{"compound": "TlCdClF2", "space_group": "P4mm", "method": "r2SCAN+rVV10", "slope of E_g versus pressure [meV/GPa]": 67.9, "theoretical slope of E_g versus the natural logarithm of volume [eV]": -3.22, "theoretical volume deformation potential of the minimum direct band gap [eV]": -1.47, "modulus of hydrostatic compression [GPa]": 47.4}
{"compound": "CuCoPdO4", "space_group": "Imma", "method": "r2SCAN+U", "K/μ": 2.80, "speed of sound (longitudinal) [km s⁻¹]": 6.49, "transverse sound velocity [km s⁻¹]": 3.19, "v_m [km s⁻¹]": 3.59, "θ_D [K]": 492, "minimum lattice thermal conductivity [W/(m·K)]": 1.5}
{"compound": "Sr2ZnAl", "space_group": "R3m", "method": "r2SCAN+rVV10", "heat of formation [eV atom⁻¹]": -0.20}
{"compound": "La4Pd2Cu5", "space_group": "P2/m", "method": "r2SCAN meta-GGA", "number of electrons in occupied 3d states per Cu atom": 9.7, "centre of gravity of the occupied Cu 3d states with respect to the Fermi energy [eV]": -3.16}
{"compound": "Nb2Au", "space_group": "I4/mmm", "method": "r2SCAN meta-GGA", "real part of the dielectric constant at a wavelength of 633 nm": -5.5, "imaginary part of the dielectric function at 633 nm": 27}
{"compound": "CuAm3GeS7", "space_group": "P6_3", "method": "r2SCAN meta-GGA", "N_3d(E_F) of Cu in states/(eV·Cu atom)": 0.059, "N_6d(E_F) of Am in states/(eV·Am atom)": 0.052, "N_5f(E_F) of Am in states/(eV·Am atom)": 1.25, "N_4s(E_F) of Ge in states/(eV·Ge atom)": 0.002, "N_4p(E_F) of Ge in states/(eV·Ge atom)": 0.008, "N_3p(E_F) of S in states/(eV·S atom)": 0.14}
{"compound": "HgC4N2H4Cl2", "space_group": "Imma", "method": "r2SCAN+rVV10", "first-neighbor distance r(C–H) [Å]": 1.08, "smallest nitrogen–nitrogen separation d_min [Å]": 1.32, "first-neighbor distance r(Hg–N) [Å]": 2.39, "first-neighbor distance r(Hg–Cl) [Å]": 2.70}
{"compound": "MnFeCo14", "space_group": "Cmmm", "method": "r2SCAN meta-GGA", "magnetic polarization J [T]": 2.16, "Fermi-level spin polarization [%]": -64}